Simulation summary

## MnAt2 (C2/m)
rVV10 results
largest spin moment on one atom: 4.483 μB

## Ni4Pt2Co(110) (C2/m), 10.0 Å film
DFT-HSE06 results
calculated band gap: 0.00 eV

## RhIrHfSc (F-43m), neutral Ir-on-Hf antisite (IrHf), 32-atom cell
HSE12s results
density of states within about 0.4 eV of the Fermi level: 0.452 states/eV per atom

## Ir3V (Pm-3m), Nb substituting for vanadium (Nb_V), 1 in 8
DFT-r2SCAN results
substitution energy: -0.41 eV

## Sc7HfAs4 (I-42m)
MS-B86bl results
volume: 20.2 Å³ per atom

## AlGa6Y (P4/mmm), neutral Ga vacancy (VGa) (site 1 of 2), 64-atom cell, from the pure elements
PET-OMAD-S (machine-learned potential) results
formation energy: 0.65 eV

## Ga2Zn2Au7(010) (Imm2), 18.5 Å film
DFT-r2SCAN results
density of states within about 0.2 eV of the Fermi level: 0.272 states/eV per atom

## InAlO3 (R3c)
DFT-HSE06 results
formation energy: -2.33 eV per atom

## zinc-blende gallium nitride (F-43m), Cr substituting for Ga (CrGa), 3.7% Cr
DFT-PBEsol results
calculated gap between filled and empty levels: 0.000 eV

## SnIn4(001) (P4/nbm), 13.1 Å film
DFT-HSE06 results
density of states within about 0.2 eV of the Fermi level: 0.447 states/eV per atom

## InCdPSe, film with its surfaces parallel to the (11-20) planes, about 8 Å thick (on the ordered crystal's own axes), with Sb for the outermost P
optB86b-vdW results
electron affinity: 4.00 eV

## In2LaCsBr6 (R3)
RS-DDH results
calculated widest gap near the Fermi level: 4.467 eV
calculated gap between filled and empty levels: 4.467 eV

## SnGeS3 (P2_1/c), two-dimensional crystal, 1 layer
r²SCAN+rVV10 results
mean distance to the nearest neighbour: 2.289 Å
height between the outermost atoms: 7.280 Å
lattice constant a: 6.798 Å
lattice constant b: 10.50 Å

## AgCo (P-3m1)
DFT-r2SCAN results
formation energy: 0.34 eV per atom

## SnCa2Ba(001) (Cmcm), 13.5 Å film
r²SCAN+SOC results
density of states within about 0.2 eV of the Fermi level: 0.917 states/eV per atom

## ordered Ga0.75Al0.25As0.75Sb0.25 (R3m)
SCAN results
calculated gap between filled and empty levels: 0.054 eV

## Ga3Co2Sc (Cmcm)
DFT-r2SCAN results
elastic Debye temperature: 383.2 K

## ordered Ga0.8Al0.2Sb(100) (I-4), 19.4 Å film
DFT-PBEsol results
electron affinity: 4.06 eV

## Au4RhSc5(110) (P4/mmm), 9.4 Å film
PET-OMat-S (machine-learned potential) results
surface energy: 1.09 J/m²

## Sb3Se4 (R-3m), two-dimensional crystal, 2 layers
HSE06+D3(BJ) results
remark: doubtful
work function: 4.50 eV

## Ir6TiMg5, film with its surfaces parallel to the (001) planes, about 13 Å thick ({110} on the underlying cubic axes)
SOGGA results
calculated band gap: 0.00 eV

## GaTiF5 (C2/c), neutral Ga-on-Ti antisite (GaTi), 28-atom cell
DFT-PBEsol results
mean outward shift of the defect site's first shell of neighbours: 0.038 Å
largest shift of a host atom: 0.555 Å

## ordered W0.5Mo0.5Ge0.5Si1.5(010) (Cmcm), 7.9 Å film
DFT-PBEsol results
calculated band gap: 0.00 eV

## GaInSe3 (C2/m)
rVV10 results
calculated gap between filled and empty levels: 0.116 eV